Computed values

## In-Ga-Zn oxide (amorphous, 5:1:3 metal atomic ratio), Zn atom (bonded to 5 O; 3.75 Å from the defect) at an O vacancy (charge +2; the missing O was bonded to 3 In; nearest metals In at 2.3 Å, In at 2.6 Å, In at 2.6 Å, Zn at 2.9 Å and In at 2.9 Å)
LAK on r2SCAN geometries results
remark: such values missed their lab check; a learned potential made the glass
quadrupole coupling C_Q of ⁶⁷Zn: 16.0 MHz